Computed values

Si–N bond cleavage in Si(OH)3-N(CH3)SiH3 (a cluster model of SiCN) by HF together with H3O⁺ in aqueous solution, 3 extra explicit H2O, [preassociated etchant] = 1 M, associative mechanism | PBE0-D3(BJ)/SMD//B3LYP-D4 (remark: this method missed its lab check; the change with temperature is unreliable; ωB97M-V's Si-N barriers are far below those from measured etch rates) | log10 of the Eyring rate per bond in s⁻¹ (80 °C, 1 mol/L of preassociated etchant): 8.4
interstitial H in amorphous In-W-Zn oxide (In:W:Zn = 3:1:2), 155-atom sample no. 4, Fermi level at the conduction band minimum, against ½H2 | HISS (remark: a learned potential made the glass; the activation energy is too high, to judge by measurements on In-Ga-Zn oxides) | lowest formation energy plus long-range migration barrier (charge +1): 0.95 eV
amorphous 1:2:1 indium-gallium-zinc oxide, Zn atom (neighbours O at 2.01, 2.02, 2.03 and 2.07 Å; nearest metal Ga at 2.73 Å; 2.53 Å from the defect) at an O vacancy holding one H (charge 0; as H on metal; the missing O was bonded to 2 Ga and 1 Zn; nearest metals Ga at 1.7 Å, Ga at 1.9 Å, Zn at 2.6 Å, Ga at 3.0 Å and Ga at 3.2 Å) | LAK on r2SCAN geometries (remark: not checked against measurements; a learned potential made the glass; it may ionize in a larger cell; the isotropic part lacks core polarization; this form is never the stable one in HSE06) | isotropic ⁶⁷Zn hyperfine coupling: 83.0 MHz | principal ⁶⁷Zn hyperfine value (smallest in size): 75.0 MHz | principal ⁶⁷Zn hyperfine value (middle in size): 79.0 MHz | principal ⁶⁷Zn hyperfine value (largest in size): 94.0 MHz
thermal ALD of Mo5Si3 on Si-terminated Mo5Si3(110) using MoCl5 and then Si2H6, doses: 10 Pa for 2 s then 100 Pa for 10 s, with 5 s purges | a mean-field microkinetic model on optB88-vdW//rev-vdW-DF2 (worse than guessing on published processes) (remark: this model missed its lab check; some by-products' volatility is assumed; no growth of Mo5Si3; that may be false, as this functional puts deposition too far uphill; the amount may depend on the film's assumed reach) | net Mo growth per cycle (200 °C): 0.00 atoms/nm² | net Si growth per cycle (200 °C): 0.00 atoms/nm² | net Mo growth per cycle (300 °C): 0.00 atoms/nm² | net Si growth per cycle (300 °C): 0.00 atoms/nm² | net Mo growth per cycle (400 °C): 0.00 atoms/nm² | net Si growth per cycle (400 °C): 0.00 atoms/nm²